Task: estimate the rev-vdW-DF2 result for an ordered monolayer of the phosphonic acid C18H39O3P (R-PO(OH)2 → RPO3H* + H*, R = octadecyl, H* on a surface anion) on bare monoclinic WO3(001) (remark: this kind of calculation missed its lab check; at one density or more, protons moved, so the layer isn't quite the equation's product).
Answer: optimal packing density in terms of energy per molecule, comparing 1.84 and 3.69 3.69 molecules/nm²

Task: estimate the HSE06 (partly with r²SCAN force constants) + T-matrix and Boltzmann transport result for molybdenum at an interstitial site (Mo_i) in diamond cubic silicon (space group No. 227) (neutral, defect concentration 1 × 10²⁰ cm⁻³) (remark: the same calculation in r2SCAN missed its lab check; from a small supercell, whose images affect the defect strongly).
Answer: mean defect-induced phonon scattering rate at 1 THz 0.35 ns⁻¹, mean defect-induced phonon scattering rate at 1.5 THz 2.1 ns⁻¹, mean defect-induced phonon scattering rate at 2 THz 7.9 ns⁻¹, mean defect-induced phonon scattering rate at 3 THz 65 ns⁻¹, mean defect-induced phonon scattering rate at 4 THz 170 ns⁻¹ and mean defect-induced phonon scattering rate at 6 THz 190 ns⁻¹

Task: estimate the RPBE on rescaled r²SCAN geometries result for B bound to the N vacancy in titanium nitride (space group No. 225) (boron with 6 Ti in its first coordination shell) (remark: not checked against measurements).
Answer: interstitial B–vacancy binding energy without zero-point correction (positive = attractive) 4.86 eV and zero-point-corrected vacancy binding energy E_bind of interstitial B (ZPE from r2SCAN, positive when binding is favorable) 4.86 eV

Task: estimate the RPBE//r²SCAN+rVV10 result for the etch step (*O)3Si(CH3) + HF(g) + H2O(g) → (*O)2SiF(CH3) + *OH + H2O(g) (HF breaking the Si-O back bond, with H2O as the proton's relay) on amorphous SiO2 with a surface Si-CH3 density of 4.1 nm⁻² (Si site, reactant r(Si-O) = 1.62, 1.64, 1.67 Å and r(Si-C) = 1.85 Å, rupture of the 1.62 Å bond, A_cell = 1.45 nm²) (remark: r2SCAN+rVV10 missed its lab check on barriers; a better way to the gas may need less; may include the release of crowding strain; one patch of a glass that a learned potential made; one site of one small amorphous model).
Answer: overall reaction barrier, taken as the greatest climb from any state to a later one on the energy profile including desorption 1.27 eV

Task: estimate the LAK on r²SCAN geometries result for an In atom (neighbours O at 2.11, 2.14, 2.14, 2.20 and 2.22 Å; nearest metal Zn at 2.99 Å; 5.42 Å from the defect) at an O vacancy (charge +1; the missing O was bonded to 1 In, 1 Ga and 2 Zn; nearest metals Zn at 1.9 Å, Ga at 2.0 Å, In at 2.5 Å, Zn at 2.9 Å and Ga at 3.7 Å) in amorphous InGaZnO4 (cooled at 3 K/ps) (remark: not checked against measurements; a learned potential made the glass; the isotropic part lacks core polarization; this form is never the stable one in HSE06).
Answer: isotropic hyperfine interaction with the indium-115 nucleus 82.0 MHz, smallest-magnitude principal value of the ¹¹⁵In hyperfine tensor 80.0 MHz, ¹¹⁵In A-tensor principal value (middle by absolute value) 80.0 MHz and ¹¹⁵In HFCC (largest-magnitude principal component) 86.0 MHz

Task: estimate the PBEsol ΔSCF on r²SCAN+rVV10 geometries result for a C atom (bonded to 2 H, N and C; one of 6 alike) of gaseous (tert-butylimido)tris(diethylamido)tantalum (Ta(NtBu)(NEt2)3) (isolated molecular species) (remark: its lab check passed, but lacked some of these elements).
Answer: C 1s ionization potential (IP, relative to vacuum, aligned to one experimental line) 290.70 eV and C 1s binding energy shift relative to C bonded to 4 H in gas-phase CH4 -0.14 eV

Task: estimate the transition-state theory on optB88-vdW//r²SCAN+rVV10 result for the reaction O-[C3H9Si]* + HfCp2Me2 → O-Hf(C5H5)2Me* + [C3H9Si]Me (HfCp2Me2 = bis(cyclopentadienyl)dimethylhafnium) at a full inhibitor layer of (dimethylamino)trimethylsilane (bound by SiMe3(NMe2) + H* → SiC3H9* + C2H7N; 2.5 per nm²), less one molecule per cell, on amorphous HfO2 with 6.7 OH per nm² (1.19 nm² cell, gas at 10 Pa) (remark: not checked against measurements; a higher saddle may lie on the way; an unconfirmed saddle; one patch of a glass that a learned potential made; with estimated vibrations).
Answer: log10 of the site-normalized net reaction rate in s⁻¹ at 150 °C, with competing channels neglected -29.5, log10 of the site-normalized net reaction rate in s⁻¹ at 250 °C, with competing channels neglected -24.0 and log10 of the site-normalized net reaction rate in s⁻¹ at 350 °C, with competing channels neglected -20.6

Task: estimate the HSE06 on r²SCAN geometries result for an In atom (bonded to 5 O; 2.79 Å from the defect) at an O vacancy holding one H (charge +1; as H on metal; the missing O was bonded to 3 In; nearest metals In at 1.9 Å, In at 2.2 Å, In at 2.8 Å, In at 3.3 Å and In at 3.6 Å) in amorphous indium gallium zinc oxide with an atomic ratio of In:Ga:Zn = 10:1:1 (remark: such values missed their lab check, which had only other elements; a learned potential made the glass).
Answer: indium-115 quadrupolar coupling C_Q 330 MHz

Task: estimate the PBEsol ΔSCF on r²SCAN+rVV10 geometries result for a C atom (in C4H10NSi; bonded to 2 H and C, and to 2 Ru of the surface) of reacted SiH3(NEt2) (split into C4H10NSi (on Ru) and 3 × H (on Ru)) on clean Ru(0001) (adsorbed at an areal density of 0.99/nm²) (remark: not checked against measurements; other products may be lower).
Answer: core-level C 1s binding-energy shift (relative to C bonded to 3 H and C in gaseous SiH3(NEt2), after adding the adsorbate-free surface's work function) -1.19 eV

Q: What does PBE0-D3(BJ) give for gaseous Zn(acac)2(PH3) (acac: acetylacetonato)?
A: The molecular dipole is 0.60 D, the HOMO level is -6.71 eV, the calculated HOMO-LUMO energy gap is 5.39 eV, the vibrational zero-point energy is 658.7 kJ/mol, the standard entropy S° at 298 K is 661 J/(mol K) and the harmonic wavenumber of the strongest infrared band is 1643 cm^-1.

Task: estimate the scalar-relativistic r²SCAN result for the N + Ni system (two neutral atoms in free space) (screened-to-unscreened ratio of the internuclear potential, for the lowest state found) (remark: not checked against measurements).
Answer: V(r)/[Z₁Z₂e²/(4πε₀r)] at a separation of 0.4 Å 0.112, V(r)/[Z₁Z₂e²/(4πε₀r)] at a separation of 0.45 Å 0.0887, V(r)/[Z₁Z₂e²/(4πε₀r)] at a separation of 0.5 Å 0.0691, V(r)/[Z₁Z₂e²/(4πε₀r)] at a separation of 0.6 Å 0.0420, V(r)/[Z₁Z₂e²/(4πε₀r)] at a separation of 0.7 Å 0.0261 and V(r)/[Z₁Z₂e²/(4πε₀r)] at a separation of 0.8 Å 0.0166

Task: estimate the PBE0-D3(BJ)//ωB97X-D3(BJ) result for the gas-phase electron-impact dissociative ionization CBr2I2 + e⁻ → Br⁺ + CBrI2 + 2e⁻.
Answer: thermodynamic energy threshold E_thr at 0 K 13.86 eV

Task: estimate the harmonic transition-state theory on r²SCAN+rVV10//rev-vdW-DF2 result for the splitting of surface-bound SiH2N(C(CH3)(NCH(CH3)2))(CH(CH3)2) into surface-bound SiH2 and N,N'-diisopropylacetamidinate fragments on the Si-terminated (111) face of CoSi2 (iPr-amd: N,N'-diisopropylacetamidinate) (remark: the same calculation in rev-vdW-DF2 missed its lab check on barriers).
Answer: lg(k_fwd/s⁻¹) at 200 °C 6.2, lg(k_fwd/s⁻¹) at 300 °C 7.3, lg(k_fwd/s⁻¹) at 400 °C 8.2 and log10 of the reverse rate constant in s⁻¹ at 300 °C, per site at unit coverages 5.5

Task: estimate the HSE06 (partly with r²SCAN force constants) + T-matrix and Boltzmann transport result for magnesium at the gallium position (Mg_Ga) in beta-gallium(III) oxide (Ga_oct site, charge state -1, n_def = 1 × 10²⁰ cm⁻³, scattering by free carriers not included, isotropic average) (remark: the same calculation in r2SCAN missed its lab check on dopants that give free carriers; the defect's scattering is probably a little low; probably a little high, from the phonon mesh).
Answer: reduction in lattice thermal conductivity at 300 K 3.9 % and excess thermal resistivity at 300 K 2.5 m K/kW

Q: What does transition-state theory on optB88-vdW//r²SCAN+rVV10 give for the reaction O-H* + MoCl5 → O-MoCl4* + HCl at a full inhibitor layer of acetic acid (bound by AcOH + OH* → C2H3O2* + H2O; 5.6 per nm²), less one molecule per cell, on Cu2O(100) with bridging OH at an areal density of 5.6/nm², standing in for copper's native oxide (1.43 nm² periodic slab, gas held at 10 Pa) (remark: not checked against measurements; an unconfirmed saddle; the separated products may be too high; with estimated vibrations)?
A: The log10 of the site-normalized net reaction rate in s⁻¹ at 250 °C, with competing channels neglected is -0.5, the log10 of the site-normalized net reaction rate in s⁻¹ at 400 °C, with competing channels neglected is -0.5 and the log10 of the site-normalized net reaction rate in s⁻¹ at 550 °C, with competing channels neglected is -0.5.

Task: estimate the harmonic transition-state theory on rev-vdW-DF2 result for the elementary step SiH3OC(CH3)(CHC(CH3)(O))* → SiH2OC(CH3)(CHC(CH3)(O))* + H* over the Si-terminated NiSi2(111) slab (remark: this method missed its lab check on barriers; a lower, chelated state may have been missed).
Answer: lg(k_fwd/s⁻¹) at 200 °C 4.5, lg(k_fwd/s⁻¹) at 300 °C 5.8 and lg(k_fwd/s⁻¹) at 400 °C 6.8

Task: estimate the r2SCAN result for an O atom (bonded to 2 In and 2 Zn; 3.85 Å from the defect) at interstitial H (charge -1; as H on metal; nearest metals In at 1.8 Å, In at 2.0 Å, In at 2.8 Å, In at 3.0 Å and In at 3.4 Å) in amorphous In-Ga-Zn oxide (In:Ga:Zn = 3:1:2) (remark: such values missed their lab check; a learned potential made the glass; usually not the lowest form at this charge; includes a lasting rearrangement of the glass).
Answer: oxygen-17 quadrupolar coupling C_Q -2.13 MHz and quadrupole asymmetry parameter η 0.33

Q: What does PBE0-D3(BJ)//ωB97X-D3(BJ) give for dissociative electron attachment to gas-phase RuClBr yielding RuBr⁻ + Cl (remark: not checked against measurements)?
A: The thermodynamic energy threshold E_thr at 0 K is 2.56 eV.

Task: estimate the PBEsol on r²SCAN+rVV10 geometries result for a vacancy of oxygen at the 180-degree domain wall on (010) in polar orthorhombic (Pca21) Hf0.5Zr0.5O2 (cation layers stacked alternately along c, same tetragonal pattern and aligned polar layers across the wall, defect (q = +2) at nonpolar parent site (0.25, 0.25, 0.25), O site of coordination number 4, one defect for every 53 Å² of wall) (remark: not checked against measurements; the wall slides freely from some places; uncorrected for its images' field, which can attract the wall).
Answer: energy of attraction between the defect and the domain wall (negative if they repel) 0.737 eV

Task: estimate the transition-state theory on r²SCAN+rVV10 result for the reaction Si-CH3 + H2 → Si-H + CH4 of one molecule with one Si-CH3 bond in porous methylated silica glass (SiCOH) containing two CH3 groups per three Si (modeled by Si27C18O45H54) (for one 1.84 Å Si–C bond selected for low transition-state energy, attacked Si coordinated by 3 O and 1 C, leaving C by 3 H and 1 Si, at 110°, 111° and 111° to the breaking bond) (remark: not checked against measurements; the glass is a bond-switching model; other bonds change too; no tunnelling or back reaction).
Answer: pre-exponential factor including the ZPE term at 900 °C (log10 of the value in s⁻¹) 8.1

Q: What does r2SCAN give for an O atom (bonded to 1 Ga and 3 Zn; 3.00 Å from the defect) at an O vacancy holding two H (charge 0; as two H on metals; the missing O was bonded to 1 Ga and 2 Zn; nearest metals Zn at 1.8 Å, Zn at 1.9 Å, Ga at 2.4 Å, Zn at 3.3 Å and Ga at 3.3 Å) in amorphous indium gallium zinc oxide with an atomic ratio of In:Ga:Zn = 1:1:4 (remark: such values missed their lab check; a learned potential made the glass)?
A: The oxygen-17 quadrupolar coupling C_Q is 2.32 MHz and the quadrupole asymmetry parameter η is 0.61.

Task: estimate the LAK on r²SCAN geometries result for an In atom (bonded to 5 O; to 6 O without the defect; 2.81 Å from the defect) at interstitial H (charge +1; as a hydroxyl; nearest metals In at 2.4 Å, In at 2.8 Å, In at 2.8 Å, In at 2.9 Å and Ga at 3.0 Å) in amorphous indium gallium zinc oxide with an atomic ratio of In:Ga:Zn = 4:1:1 (remark: such values missed their lab check, which had only other elements; a learned potential made the glass).
Answer: indium-115 quadrupolar coupling C_Q 357 MHz

Task: estimate the BEEF-vdW on rescaled rev-vdW-DF2 geometries result for the CoSi(100) slab with one Ni atom substituted at the Si site 3.0 Å below its Co/Si-terminated surface (remark: the same calculation in rev-vdW-DF2 missed its lab check on pure metals; the clean slab may be magnetic).
Answer: formation energy of substitutional Ni with respect to elemental solid Si and ferromagnetic bulk Ni 1.59 eV

Task: estimate the r2SCAN result for PdSe (space group P42/m) (r2SCAN structure) (remark: its Fermi surface is small, so slight doping could change this greatly; it has a gap, or nearly one, in some functional, so may be no metal).
Answer: Fermi velocity averaged over the Fermi surface 2.50 ×10⁵ m/s

Q: What does RPBE at r²SCAN's lattice give for Ge on In's site next to N on O's site in bixbyite In2O3 (space group Ia-3) (charge 0, C1 symmetry, local vibrational mode: the only one) (remark: its lab check passed, but had no case like this)?
A: The harmonic vibrational frequency is 702 cm^-1.

Task: estimate the r²SCAN+rVV10//rev-vdW-DF2 result for the reaction SiHI* → SiH* + I* on Mo(321) (remark: the same calculation in rev-vdW-DF2 missed its lab check; the saddle is mainly another motion than the bond's breaking).
Answer: intrinsic activation energy of the surface step, from the adsorbed reactant 0.15 eV

Task: estimate the ωB97X-D3(BJ) result for the reactant complex of the gas-phase oxidative addition Ru(PhEt) + CH3OH → RuH(CH3O)(PhEt) (triplet; PhEt: ethylbenzene).
Answer: O–H distance (bond broken in the reaction) 0.96 angstrom, oxygen-hydrogen bond order from Mayer analysis for the bond that the reaction breaks 0.96, d(Ru–O) for the bond formed by the reaction 2.27 angstrom, Mayer bond index of the Ru-O bond that the reaction creates 0.19, d(Ru–H) for the bond formed by the reaction 2.76 angstrom and Mayer bond index of the Ru-H bond that the reaction creates 0.00

Q: What does HISS give for near-interface oxygen vacancy in a-SiO2/a-InGaZnO4 (a-InGaZnO4 side, 4.3 Å from interface 2, site with 4 Zn nearest neighbors) (remark: one site in one model; the glass itself may hold the carrier; a nearby site is lower; a lower state of another sort isn't counted; includes a wider rearrangement of the stack; not converged with the cell's size; a lower structure may be missing; the same calculation in HSE06 missed its lab check)?
A: The thermodynamic transition level ε(+2/0) relative to the valence band maximum of amorphous InGaZnO4 is 3.35 eV.

Q: What does rev-vdW-DF2//r²SCAN+rVV10 give for SiMe3(NHSiMe3) adsorbed on amorphous Al2O3 with 7.2 OH per nm² (coverage 0.45 per nm², intact) (remark: not checked against measurements; one small patch, and a learned potential made the glass; the surface is metastable, as it has a lower form)?
A: The energy of adsorption, negative when adsorption is favorable is -0.94 eV.

Task: estimate the CCSD(T)//ωB97X-D3(BJ) result for the electron-attachment-induced cleavage of vapor-phase OsO2F2 into neutral OsOF2 and the atomic oxygen anion (remark: not checked against measurements; some of this molecule's thresholds have a large triples correction).
Answer: thermodynamic energy threshold E_thr at 0 K 3.29 eV

Q: What does HSE06 give for O-deficient orthorhombic Pca2_1 Hf0.75Zr0.25O2 with uncompensated vacancies on 3.12% of the O sites (σ = 0, Hf24Zr8O62 SQS (one configuration), monodomain, direction 1 = longest axis, direction 3 = +P defined from the fluorite structure) (remark: not checked against measurements)?
A: The d33 is -2.7 pm/V, the d31 is -3.3 pm/V, the d32 is -1.5 pm/V, the d15 is -3.0 pm/V, the d24 is 5.8 pm/V and the clamped-film piezoelectric coefficient d33,f along c is -4.15 pm/V.

Q: What does RPBE give for Si at the Σ3 (112)[1-10] symmetric tilt grain boundary in fcc Rh (one solute atom per 0.71 nm²) (remark: only its sign in r2SCAN was checked against measurements)?
A: The solute-induced change in the work of separation per solute atom in the Rice-Wang model, solute staying where cleavage leaves it (negative = embrittling) is -0.27 eV.